| Compound | Theory | Remark | ΔH_rxn(298 K) [eV] |
|---|---|---|---|
| reaction Mo((CH3)3CN)2(N(CH3)2)2(g) + 12 H2O(g) → Mo(s) + 12 CO(g) + 27 H2(g) + 2 N2(g) | ωB97M(2) with measured sublimation enthalpies | the same calculation in ωB97M-V missed its lab check | 17.80 |